Computed values

compound; symmetry; method; plasma frequency [eV]; rms Fermi velocity [×10⁵ m/s]; resistivity times mean free path [×10⁻¹⁶ Ω m²]; lowest plasma frequency [eV]; highest plasma frequency [eV]; resistivity times mean free path along best axis [×10⁻¹⁶ Ω m²]
CrMnInC; P-3m1; r2SCAN; 3.10; 3.97; 24.8; 1.05; 3.72; 17.1
CsCe2S6; Amm2; r²SCAN+rVV10; 0.62; 0.89; 120; 0.02; 1.07; 40.1